{"formula": "wurtzite AlN", "case": "vacancy on the N sublattice adjacent to a Li dopant on an Al site, charge +2, spin 1/2, about Cs symmetry, nucleus: Li with 3 N at 1.86 to 2.20 Å, part of the defect, 2.2 Å from the atom with the most spin", "xc": "hybrid DFT (HSE06)", "⁷Li A-tensor eigenvalue with the smallest absolute value [MHz]": -4.69, "A(⁷Li) principal value (middle in magnitude) [MHz]": -14.7, "A(⁷Li) principal value (largest in magnitude) [MHz]": -15.7}
{"formula": "adsorbate-free wurtzite-type ZnO(10-10)", "case": "C atom (in C2H5S; bonded to 3 H and C) of reacted EtSH (split into C2H5S (on Zn) and H (on O)), coverage 0.75 per nm²", "xc": "HSE06 ΔSCF on r²SCAN+rVV10 geometries", "remark": "not checked against measurements; other products may be lower", "shift in carbon 1s binding energy from that of C bonded to 3 H and C in ethyl mercaptan vapor [eV]": -1.05}
{"formula": "amorphous In-Ga-Zn oxide (In:Ga:Zn = 1:3:6)", "case": "O atom (neighbours Ga at 1.83 Å (which has 4 O), Zn at 1.98 Å (4 O), Zn at 2.02 Å (4 O), Zn at 2.27 Å (4 O); 2.4 Å from the defect) at interstitial H (charge -1; as H on metal; nearest metals Zn at 1.7 Å, Zn at 1.8 Å, Zn at 1.9 Å, Zn at 2.4 Å and Ga at 3.1 Å)", "xc": "HSE06 ΔSCF on r²SCAN geometries", "remark": "not checked against measurements; a learned potential made the glass; usually not the lowest form at this charge; includes a lasting rearrangement of the glass; without the cell's charged background, about 0.2 eV higher per unit of positive charge", "O 1s BE shift vs. mean O BE of the defect-free film [eV]": -0.15}
{"formula": "amorphous oxide of In and Zn in the atomic ratio 1:1", "case": "In atom (with a share of the trapped electrons; neighbours O at 2.15, 2.29, 2.29, 2.36 and 2.38 Å; nearest metal Zn at 2.79 Å; 3.97 Å from the defect) at an O vacancy holding one H (charge -1; as H on metal; the missing O was bonded to 1 In and 2 Zn; nearest metals Zn at 1.8 Å, In at 2.4 Å, Zn at 2.4 Å, In at 3.4 Å and Zn at 3.7 Å)", "xc": "HSE06 on r²SCAN geometries", "remark": "such values missed their lab check, which had only other elements; a learned potential made the glass; it may ionize in a larger cell; metals trap two of the electrons, and in HSE06 such forms are almost never as stable as charge +1", "¹¹⁵In quadrupole coupling C_Q (eQV_zz/h) [MHz]": 229, "asymmetry parameter η of the electric field gradient tensor": 0.39}
{"formula": "aqueous cleavage of the Si-P bond of SiH2(OH)-PH2 (a cluster model of phosphorus-doped silicon) by F⁻ with NH4⁺", "case": "3 further explicit waters, etchant at 1 mol/L, its parts already together, associative path", "xc": "DLPNO-CCSD(T)/CBS//B3LYP-D4 plus ωB97M-V/SMD solvation", "remark": "this method missed its lab check; in ωB97M-V/SMD it lies below a neighboring minimum, so is no barrier from that side", "ΔG‡ for H transfer via TS3 measured from the separated reactants at 25 °C [kJ mol⁻¹]": 25.3}
{"formula": "Pd2Al3", "sg": "P-3m1", "case": "freestanding 2.06-nm-thick (0001)-oriented thin film, 20 atomic layers, both faces Al-terminated and cut 1.02 Å above the next Pd layer", "xc": "DFT (r2SCAN)", "relaxed interlayer distance between layers 1 and 2 from the top [angstrom]": 0.868, "relaxed interlayer distance between layers 2 and 3 from the top [angstrom]": 0.739, "relaxed interlayer distance between layers 3 and 4 from the top [angstrom]": 0.965}
{"formula": "NF3 adsorbed on a free monolayer of MoS2, with one top S in 16 missing", "case": "coverage 0.72 per nm², intact", "xc": "rev-vdW-DF2//r²SCAN+rVV10", "remark": "not checked against measurements; at best metastable, as a reacted form is lower in r2SCAN+rVV10", "adsorption energy E_ads (negative = exothermic) [eV]": -0.18}
{"formula": "Cl on O's site in amorphous In-Ga-Zn oxide (In:Ga:Zn = 1:1:2)", "case": "mean over sites, Fermi level at the conduction band minimum, against ½Cl2 and ½O2", "xc": "DD-PBE0", "remark": "a learned potential made the glass; not checked against measurements", "formation energy in charge state +1 [eV]": 1.88}
{"formula": "beta-Si3N4", "sg": "P6_3/m", "case": "Hg dopant on a Si site, charge -3, spin 1/2, about Cs symmetry, nucleus: N with 3 Si at 1.74 to 1.75 Å, 3.33 Å from the atom with the most spin, mean of 2 alike", "xc": "hybrid DFT (HSE06)", "remark": "this charge is never the stable one", "p-projected spin magnetization within the atom's PAW sphere [electrons]": 0.010}
{"formula": "TiN(111), with a full layer of O in the places of the next N, and H on one O in three", "case": "band of the Mo-O stretch of O bonded to Mo and three Ti (mixed with the symmetric Ti-O stretch of O bonded to Mo and three Ti; one mode per cell) at the reacting site after the step O-H* + MoO2Cl2 → O-MoO2Cl* + HCl, 0.9 nm² cell", "xc": "DFT (PBEsol)", "remark": "such values missed their lab check in r2SCAN+rVV10; an idealized termination; the product may have lower forms", "ω_harm [cm-1]": 613}
{"formula": "SiO2 over Si3N4", "case": "Si atom (bonded to 3 O at 1.65 to 1.70 Å and 1 Si at 2.36 Å; 1.3 Å from the defect's centre; 1.5 Å into the amorphous SiO2 from the interface) at an O vacancy (charge -2; 0.4 Å into the amorphous SiO2 from the interface) in a stack", "xc": "HSE06 ΔSCF", "remark": "atoms' shifts narrowly missed their lab check; one small model of the interface; the carrier is trapped on other atoms nearby; the frozen core made Si's shifts 12% too large in test molecules; includes this model's interface dipole", "Si 2p chemical shift from the average binding energy in the bulk-like region of the amorphous Si3N4 in the absence of the defect [eV]": -0.58}
{"formula": "amorphous oxide of In and Zn in the atomic ratio 1:5", "case": "O atom (bonded to 2 In and 2 Zn at 1.97 to 2.25 Å), defect-free, quenched sample 5", "xc": "DFT (r2SCAN)", "remark": "such values missed their lab check; a learned potential made the glass", "¹⁷O quadrupole coupling C_Q (eQV_zz/h) [MHz]": 0.93, "asymmetry parameter η of the electric field gradient tensor": 0.10}
{"formula": "gaseous CoCp(NCMe)", "case": "name: (acetonitrile)(cyclopentadienyl)cobalt", "xc": "ωB97M-V//ωB97X-D3(BJ)", "remark": "a ground state's spin is unsure", "multiplicity of the most stable spin state": 3}
{"formula": "HfZrO4", "sg": "Pc", "case": "La on Hf's site next to W on Hf's site, polar orthorhombic phase, Hf and Zr in alternate (001) planes, charge -1, spin 1, about C1 symmetry, nucleus: La with 8 O at 2.23 to 2.92 Å, part of the defect, 3.68 Å from the atom with the most spin", "xc": "PBEsol on HSE06 geometries", "remark": "hardly checked against measurements for such a metal; the isotropic part lacks core polarization", "isotropic hyperfine constant a_iso of ¹³⁹La [MHz]": 0.99, "anisotropic HF constant b of ¹³⁹La (defined by A∥ = a + 2b) [MHz]": 0.76}
{"formula": "CuAl2 (θ phase) (211) twin boundary with Pd on Al sites", "case": "most stable site, one solute atom per 0.74 nm²", "xc": "DFT (r2SCAN)", "distance between the palladium solute and its closest aluminum neighbor [angstrom]": 2.53, "distance between the palladium solute and its closest copper neighbor [angstrom]": 2.72, "net Bader charge of the Pd solute [e]": -1.72, "Voronoi volume VV of solute Pd [Å3]": 15.4}
{"formula": "C_O defect near the interface between amorphous SiO2 and the amorphous InGaZnO4 beneath it", "case": "2.2 Å into the amorphous InGaZnO4 from interface 2", "xc": "TASK", "remark": "one site in one model; one charge is only metastable; includes a wider rearrangement of the stack; an unsure charge correction; the same calculation in HSE06 missed its lab check", "(+4/+3) charge transition level above the VBM of amorphous InGaZnO4 [eV]": 3.72}